## CuZn2AlSe4 [I-42m]
optB88-vdW results
electron band mass: 0.11 m_0

## Te<sub>4</sub>AsP<sub>3</sub>I<sub>4</sub> [No. 156]
r2SCAN+D3(BJ) results
remark: doubtful
electron band mass: 0.25 m_0

## Fr<sub>3</sub>AtI<sub>2</sub>Br<sub>3</sub>Cl<sub>3</sub> [No. 8]
r2SCAN results
electron band mass: 0.86 m_0

## MgAg<sub>2</sub>TiS<sub>4</sub> [No. 82]
r2SCAN results
remark: doubtful
electron band mass: 1.23 m_0

## chalcopyrite BeGeN<sub>2</sub>
MS1 results
electron band mass: 0.38 m_0

## BeZn<sub>2</sub>CdTe<sub>4</sub> [No. 111]
PBEsol+U results
electron band mass: 0.12 m_0

## Fr2Na3I2Cl3 [Cm]
PBEsol results
electron band mass: 0.33 m_0

## SrBa2PbTeSe3 [Pm]
vdW-DF3-opt1 results
electron band mass: 0.41 m_0

## Ga<sub>3</sub>AlB<sub>3</sub>N<sub>7</sub> [No. 160]
PBEsol results
electron band mass: 0.43 m_0

## Cs<sub>2</sub>LiAlCl<sub>6</sub> [No. 164]
r2SCAN-L results
electron band mass: 0.64 m_0

## CsTlIn2Cl4 [P2/m]
TASK results
electron band mass: 0.52 m_0

## CsNaZn<sub>2</sub>P<sub>2</sub> [No. 164]
r2SCAN results
electron band mass: 0.44 m_0

## Mg<sub>2</sub>ZrO<sub>4</sub> [No. 74]
PBEsol results
electron band mass: 1.13 m_0

## Sr<sub>2</sub>PBr [No. 141]
LDA results
electron band mass: 0.34 m_0

## AuBiS<sub>2</sub> [No. 166]
SCAN+rVV10 results
electron band mass: 0.23 m_0

## tetragonal MgAg2SiTe4 [I-42m]
r2SCAN results
electron band mass: 0.15 m_0

## ZnInAsSe [R3m]
r2SCAN+D4 results
electron band mass: 0.06 m_0

## tetragonal Cs2Na2OIBr [I4mm, No. 107]
PBEsol results
electron band mass: 0.31 m_0

## AlIn<sub>2</sub>GaS<sub>2</sub>Se<sub>4</sub> [No. 1]
TASK results
electron band mass: 0.29 m_0

## CsYSe<sub>2</sub> [No. 164]
TASK results
electron band mass: 0.56 m_0

## Zn5S4Se [R3m]
PBEsol results
electron band mass: 0.15 m_0

## Hf<sub>3</sub>PtS<sub>7</sub>Te [No. 160]
HSE06 results
electron band mass: 0.49 m_0

## In<sub>3</sub>Al<sub>4</sub>P<sub>3</sub>As<sub>4</sub> [No. 160]
r2SCAN results
remark: doubtful
electron band mass: 0.36 m_0

## Li2CdSnTe3Se [Cm]
r2SCAN results
remark: doubtful
electron band mass: 0.26 m_0

## RbAuICl [No. 160]
LDA results
electron band mass: 0.53 m_0

## AgYTe<sub>2</sub> [No. 160]
HSE03 results
electron band mass: 2.03 m_0

## In<sub>2</sub>SSe<sub>2</sub> [No. 166]
rMGGAC results
electron band mass: 0.31 m_0

## ScGaCO [No. 166]
mBJ results
electron band mass: 0.72 m_0

## HfAuIn [No. 216]
MS0 results
electron band mass: 0.37 m_0

## Ba2SrV2O8 [R-3m]
AM05 results
electron band mass: 1.89 m_0

## Cs<sub>2</sub>RbPF<sub>6</sub> [No. 225]
PBEsol results
remark: doubtful
electron band mass: 1.12 m_0

## Fr<sub>2</sub>LuAgI<sub>6</sub> [No. 225]
r2SCAN results
electron band mass: 0.24 m_0